1. diamond-cubic Ge [Fd-3m], C on Ge's site next to interstitial O, at the measured lattice, charge 0, atom: Ge with 1 O at 1.77 Å, 1 C at 2.05 Å and 2 Ge at 2.49 Å, 1.8 Å from the defect: PBEsol ΔSCF on r2SCAN geometries (remark: such values missed their lab check; one k-point can split like atoms by about 0.3 eV; it made Ge-O's shifts about four times too small) core-level Ge 2p binding-energy shift (relative to the perfect crystal) 0.47 eV
2. pristine W(110), surface W atom (bonded to 10 W, and to 3 C of the adsorbate; level with the adsorbate-free surface's top heavy atom) beside intact adsorbed PhSH, surface coverage 0.88 nm⁻²: r2SCAN+rVV10 (remark: at best metastable, as a reacted form is lower) shortest bond length W-W 2.68 Å, longest bond length W-W 3.15 Å, shortest bond length W-C (to the adsorbate) 2.20 Å, longest bond length W-C (to the adsorbate) 2.43 Å
3. scission of surface-bound CH2OH into surface-bound CH2 and OH on the Al/Ir termination of IrAl(110): rev-vdW-DF2 (remark: this method missed its lab check) activation barrier from the adsorbed reactant 0.45 eV
4. BN [F-43m], slip by 1/2[1-10] on (111), in the shuffle set, with 10×10²⁰ free holes per cm³: PBEsol on r2SCAN geometries (remark: not checked against measurements) unstable stacking fault energy (relaxed only along the normal) 6885 mJ/m²
5. antipolar orthorhombic (Pbca) ZrO2 with Ti on 6.25% of the cation sites, clamped to the polar phase's (111) plane at 0% biaxial strain, in its own lowest orientation, one quasi-random Zr30Ti2O64 cell: HSE06 on r2SCAN+rVV10 geometries (remark: not checked against measurements) calculated band gap (counting any defect levels) 4.63 eV
6. the aqueous cleavage of the Y-O bond of YCl2(H2O)-OY(OH)2(H2O) (a cluster model of Y2O3) by water, 3 further explicit waters, in pure water, hydrolysis: PBE0-D3(BJ)/SMD//B3LYP-D4 (remark: this method missed its lab check; includes the metal's uptake of water; the metal may hold too few waters; forms with a further bridge, which can be much lower, were left out) Gibbs energy of the reactant complex relative to the separated reactants (25 °C) -74.2 kJ/mol, Gibbs energy of the transition state relative to the separated reactants (Y-O breaks, 25 °C) -36.6 kJ/mol, Gibbs energy of the product complex relative to the separated reactants (25 °C) -59.2 kJ/mol
7. amorphous Ga-Zn oxide (Ga:Zn = 5:1), Zn atom (bonded to 4 O; 3.41 Å from the defect) at interstitial H (charge -1; as a hydroxyl; nearest metals Ga at 2.3 Å, Ga at 2.4 Å, Ga at 2.4 Å, Ga at 2.9 Å and Ga at 3.0 Å): HSE06 on r2SCAN geometries (remark: such values missed their lab check; a learned potential made the glass; metals trap two of the electrons, and in HSE06 such forms are almost never as stable as charge +1) quadrupole coupling C_Q of ⁶⁷Zn -17.8 MHz
8. polar orthorhombic ZrO2 (space group 29) with cation-site Lu at 6.25% and compensating O vacancies on 1.56% of the O sublattice, (001) film with εxx = εyy = -2% in the film plane, one quasirandom Zr30Lu2O63 supercell, monodomain, index 1 for the long axis, index 3 for the polarization direction relative to fluorite: PBEsol (remark: not checked against measurements) elastic constant C44 78 GPa, elastic constant C55 84 GPa, elastic constant C66 123 GPa
9. an O vacancy in amorphous Ga2O3, 180-atom sample no. 6, Fermi level at the conduction band minimum, against ½O2: HISS (remark: a learned potential made the glass; not checked against measurements; corrected for the glass's own relaxation) lowest formation energy plus long-range migration barrier (charge +2) 6.14 eV
10. otherwise hydrogen-covered silicon (001)-(2×1) surface, reaction Si2H5* + H* → SiH2* + SiH4(g) (elimination from an adsorbed fragment; the group's SiH3 leaves with the other site's H) at neighbouring atoms of two dimers in one row (Ge-Si2H5 and Ge-H), 2.36 nm² slab cell: r2SCAN+rVV10 (remark: not checked against measurements) reaction energy (to the separated products) 1.06 eV, reaction energy (to the adsorbed products, before desorption) 0.83 eV, desorption energy of the gaseous product 0.23 eV
11. the gas-phase reaction Mo(NH2)6 → Mo(NH2)5 + NH2: PBE0-D3(BJ) Mo-N distance to the leaving ligand in the reactant 1.981 Å, total Wiberg-Mayer bond order to the leaving ligand 0.93, relaxed force constant of the bond that breaks 274 N/m, Bader charge on the leaving ligand in the reactant -0.43 e, electronic dissociation energy to unrelaxed fragments 323 kJ/mol
12. scission of surface-bound SiHOH into surface-bound OH and SiH on Mo(110): harmonic transition-state theory on optB88-vdW//rev-vdW-DF2 (remark: the same calculation in rev-vdW-DF2 missed its lab check on barriers) log10 of the forward rate constant in s⁻¹ (200 °C) 6.0, log10 of the forward rate constant in s⁻¹ (300 °C) 7.0, log10 of the forward rate constant in s⁻¹ (400 °C) 7.8, log10 of the backward rate constant in s⁻¹ (300 °C, per site at unit coverages) 4.8
13. a Si dangling bond (backed by three C) with added H near the interface of Al2O3 on 4H-SiC(0001), 0.9 Å into the 4H-SiC from interface 1, the Si face, (0001), of 4H-SiC against Al2O3: r2SCAN (remark: one site in one model; a lower structure may be missing; the same calculation in HSE06 missed its lab check) binding energy (positive if bound) relative to interstitial H 4.8 Å into the 4H-SiC (Fermi level at the VBM of 4H-SiC) 1.31 eV, binding energy (positive if bound) relative to interstitial H 4.8 Å into the 4H-SiC (Fermi level at mid-gap of 4H-SiC) 3.75 eV, binding energy (positive if bound) relative to interstitial H 4.8 Å into the 4H-SiC (Fermi level at the CBM of 4H-SiC) 2.08 eV
14. hydroxylated α-cristobalite SiO2(101) (4.9 OH/nm², single silanols), etch step (*O)3HfF + H2O(g) → (*O)2HfF(OH)···*OH (H2O adding across the Hf-O back bond; Hf in place of the reacting Si atom), periodic slab with a lateral area of 1.63 nm²: transition-state theory on r2SCAN+rVV10 (remark: this method missed its lab check on barriers) log10 of the rate of crossing the barrier in s⁻¹ (from the gas at 1 Torr, per free site, 600 °C) 4.3, log10 of the rate constant of crossing the barrier in s⁻¹ (from the adsorbed state, 25 °C) 0.8, log10 of the rate constant of crossing the barrier in s⁻¹ (from the adsorbed state, 250 °C) 6.1, log10 of the rate constant of crossing the barrier in s⁻¹ (from the adsorbed state, 600 °C) 8.9
15. amorphous In-Ga-Zn oxide (In:Ga:Zn = 2:1:2), O atom (bonded to 2 In and 1 Zn; to 2 In and 2 Zn without the defect; 2.97 Å from the defect) at interstitial H (charge -1; as a hydroxyl; nearest metals Zn at 2.5 Å, In at 2.7 Å, Ga at 2.7 Å, Ga at 2.9 Å and Ga at 3.0 Å): r2SCAN (remark: not checked against measurements; a learned potential made the glass; it may ionize in a larger cell; metals trap two of the electrons, and in HSE06 such forms are almost never as stable as charge +1; includes a lasting rearrangement of the glass; without the cell's charged background, about 0.2 eV higher per unit of positive charge; with the core hole its sign may differ) initial-state O 1s binding-energy shift (relative to its element's mean in the defect-free film) -0.80 eV, initial-state O 1s binding-energy shift (relative to the same atom without the defect) -0.40 eV
16. Rh [Fm-3m, no. 225], suspended (111)-oriented film, 0.66 nm in thickness,, thickness: 3 atomic layers, top-side adsorbate: ordered Cl at 8 atoms/nm², temperature: 300 K, transport direction: [1-21]: PBEsol on rescaled r2SCAN geometries (remark: not checked against measurements; the adsorbed atoms are so close that they probably repel and overlap) ballistic conductance per width 14.0 G₀/nm, ballistic conductance per cross-sectional area 1.65 ×10¹⁵ S/m², ratio to the bulk's ballistic conductance per area 0.713, ratio to the bulk's conductivity (at the same constant relaxation time) 0.476, ratio to the clean film's ballistic conductance (along the same crystal direction) 0.803
17. the reaction CCO* → C2* + O* on Pt(111): harmonic transition-state theory on r2SCAN+rVV10//rev-vdW-DF2 (remark: the same calculation in rev-vdW-DF2 missed its lab check on barriers) log10 of the forward rate constant in s⁻¹ (200 °C) -27.1, log10 of the forward rate constant in s⁻¹ (300 °C) -20.3, log10 of the forward rate constant in s⁻¹ (400 °C) -15.5, log10 of the backward rate constant in s⁻¹ (300 °C, per site at unit coverages) -1.9
18. HF-adsorbed anatase TiO2(101) (3.4 HF/nm², initially bare), lateral cell area of 1.16 nm²: RPBE//r2SCAN+rVV10 (remark: a rebuilt layer, which a real surface needn't reach) shift of the vacuum level from the unmodified surface (against the potential deep in the slab) 0.15 eV
19. initially pristine wurtzite-phase ZnO (10-10) after 1 O → 2 Cl exchange at 6.0 O per nm², removal of one surface atom as ZnCl2(g), lateral cell area of 1.34 nm²: RPBE//r2SCAN+rVV10 (remark: not checked against measurements; an upper bound) removal energy (at the easiest site found, with any ligands taken from the surface) 1.11 eV
20. Sc-substituted wurtzite AlN (27.1% cation-site substitution), (0001) film, in-plane biaxial strain -1%, a single quasi-random Al35Sc13N48 configuration: r2SCAN (remark: not checked against measurements) lattice constant a 3.199 Å, lattice constant c 5.071 Å
21. amorphous In-Ga-Zn oxide (In:Ga:Zn = 2:2:1), O atom (bonded to 3 In and 1 Ga; 2.78 Å from the defect) at interstitial H (charge -1; as H on metal; nearest metals In at 1.8 Å, In at 1.9 Å, Ga at 2.7 Å, Ga at 3.2 Å and In at 3.4 Å): r2SCAN (remark: not checked against measurements; a learned potential made the glass; usually not the lowest form at this charge; without the cell's charged background, about 0.2 eV higher per unit of positive charge; with the core hole its sign may differ) initial-state O 1s binding-energy shift (relative to its element's mean in the defect-free film) 0.16 eV, initial-state O 1s binding-energy shift (relative to the same atom without the defect) -0.26 eV
22. Si in place of one Al atom in the top plane of the Al-terminated Al3Ti(110) surface: RPBE on rescaled rev-vdW-DF2 geometries (remark: the same calculation in rev-vdW-DF2 missed its lab check on pure metals) substitution energy (Si taken from solid Si, Al returned to solid Al) -0.29 eV, segregation energy (from the like site 5.4 Å deep, negative if this site is favored) -0.16 eV
23. amorphous In-Ga-Zn-O (In:Ga:Zn = 2:3:1), Ga atom (neighbours O at 1.78, 1.82 and 1.91 Å; nearest metal In at 3.09 Å; 1.77 Å from the defect) at an O vacancy (charge +1; the missing O was bonded to 2 In and 1 Ga; nearest metals In at 1.7 Å, Ga at 1.8 Å, In at 2.5 Å, Ga at 2.9 Å and Zn at 3.0 Å): HSE06 on r2SCAN geometries (remark: a learned potential made the glass; this form is never the stable one in HSE06) net s spin on the atom (in its PAW sphere) 0.038 electrons, net p spin on the atom (in its PAW sphere) 0.071 electrons, net d spin on the atom (in its PAW sphere) 0.015 electrons
24. amorphous In-Ga-Zn oxide (In:Ga:Zn = 1:3:6), defect-free: HSE06 on r2SCAN geometries (remark: such values missed their lab check, which had only other elements; a learned potential made the glass) mean size of the quadrupole coupling C_Q of ¹¹⁵In (mean over 4 quenched samples) 230 MHz, mean size of the quadrupole coupling C_Q of ¹¹⁵In (lowest of 4 quenched samples) 193 MHz, mean size of the quadrupole coupling C_Q of ¹¹⁵In (highest of 4 quenched samples) 278 MHz, scatter (1σ) of the mean size of the quadrupole coupling C_Q of ¹¹⁵In (over 4 quenched samples) 41 MHz